DFT results

When a (110) slab of orthorhombic NaAlF4 (sodium tetrafluoroaluminate) (Cmcm) (film 10.6 angstroms in thickness) is calculated with vdW-DF2, the electron affinity is 2.59 eV. We ran LDA on a Pt substitutional on Ir (Pt_{Ir}) (site 2 of 3) in trigonal Ru3Ir (P3m1) (dopant: Pt, 16.7%) (remark: doubtful: differences from other cells or methods may come from unequal k-meshes, smearings or other settings) and found that its density of states within about 0.4 eV of the Fermi level is 0.887 states/eV per atom. We ran LDA on Sb substituting for Pb in HPb2PF10 (P-1) (1 in 4) (remark: doubtful: it includes the strain energy of another functional's geometry) and found that its substitution energy is 2.95 eV. We ran PBEsol on cubic K4ICl3 (Pm-3m) and found that its volume is 34.3 Å³/atom. When a (110) slab of tetragonal CuAl8 (I4/mmm) (film 11.9 angstroms in thickness) is calculated with rev-vdW-DF2, the work function is 4.47 eV. When a neutral Se vacancy defect (Vac_{Se}) (4-fold site) in triclinic Bi2Se3 (bismuth selenide) (P-1) (in the bismuth-rich limit, using a cell of 30 atoms) is calculated with vdW-DF3-opt2 (remark: doubtful: it includes the strain energy of another functional's geometry), the formation energy is 1.15 eV. We ran PBEsol on a neutral Sb-on-P antisite in InAlPSb (P3m1) (36-atom cell, from the pure elements) and found that its formation energy is 0.23 eV. We ran r2SCAN+SOC on a Pb substitutional on In (Pb_{In}) (site 4 of 4) in monoclinic In4Ga4As7Sb (Pm) (site fraction 1/8) (remark: doubtful: it includes the strain energy of another functional's geometry) and found that its substitution energy is 1.48 eV. We ran r2SCAN on monoclinic Nb3VB4 (Pc) and found that its density of states within about 0.4 eV of the Fermi level is 0.292 states/eV per atom and its energy of mixing from VB and NbB in the I41/amd structure is 47.06 meV/atom. We ran PBEsol on a Cu substitutional on Co (Cu_{Co}) (next to 4 Co and 8 Pt) in tetragonal FeCo3Pt4 (I4/mmm) (site fraction 1/12) and found that its lattice constant a is 5.343 Å, its lattice constant c is 7.348 Å, its mean distance from the doped site to its 12 nearest neighbours is 2.670 Å and its change in volume per atom is 0.176 %. When hexagonal BaSr2Ag6 (P6/mmm) is calculated with PBEsol (remark: without LO-TO splitting), the highest zone-center phonon frequency is 159 cm-1. When a Ge substitutional on Sn (Ge_{Sn}) in kesterite silver zinc tin sulfide (site fraction 1/4) is calculated with HSE06 (remark: doubtful: it includes the strain energy of another functional's geometry), the substitution energy is 0.10 eV. We ran PBEsol on HgTlInPbBr4 (Cm) and found that its elastic Debye temperature is 112.1 K, its hole mass (harmonic mean over directions) is 0.518 m_e and its highest zone-centre vibration of the computed cell is 129.4 cm⁻¹. When a Cr substitutional on W (Cr_{W}) in cubic TiV4W (F-43m) (site fraction 1/4) is calculated with PBEsol, the density of states within about 0.4 eV of the Fermi level is 1.365 states/eV per atom. When a (100) slab of tetragonal ZrTaAg (P4/nmm) (film 6.8 angstroms in thickness) is calculated with PET-OMat-S (machine-learned potential), the surface energy is 1.78 J/m2. When Mg substituting for Ag (site 2 of 4) in Ag4Cu5 (P3m1) (25% Mg) is calculated with LAK, the density of states within about 0.4 eV of the Fermi level is 0.290 states/eV per atom. When a (100) slab of monoclinic Co2Pd2Ni5 (C2/m) (film 15.4 angstroms in thickness) is calculated with r2SCAN, the work function is 4.42 eV. We ran HSE06 on a (100) slab of tetragonal TlGaSe2 (thallium gallium diselenide) (I4/mcm) (film 4.0 angstroms in thickness) and found that its theoretical band gap is 1.46 eV. As measured, bulk TlGaSe2 (C2/c) has a band gap of 1.93 eV. We ran r2SCAN on hexagonal Sc3NiAl5 (P-62m) and found that its density of states within about 0.2 eV of the Fermi level is 0.324 states/eV per atom. When the (111) surface of Mg8SiSn3 (Pm-3m) (3.8 Å film) is calculated with LDA (remark: doubtful: it includes the strain energy of another functional's geometry), the surface energy is 0.63 J/m2. We ran PBEsol on a slab model of the (100) surface of FeIr2Rh (thickness ≈ 8 Å, indexed as {110} in the underlying tetragonal cell, Ru substituted for the outermost Fe) and found that its net magnetic moment is 0.29 μB/atom. When a neutral Li interstitial in Cd7ZnS8 (Imm2) (32-atom cell) is calculated with r2SCAN, the largest shift of a host atom is 0.954 Å. We ran r2SCAN on tetragonal La6SnBi (P4/mmm) and found that its density of states within about 0.4 eV of the Fermi level is 1.186 states/eV per atom. When Ti substituting for Al in PdAl2 (Fm-3m) (1 in 32) is calculated with LDA (remark: doubtful), the density of states within about 0.4 eV of the Fermi level is 0.396 states/eV per atom.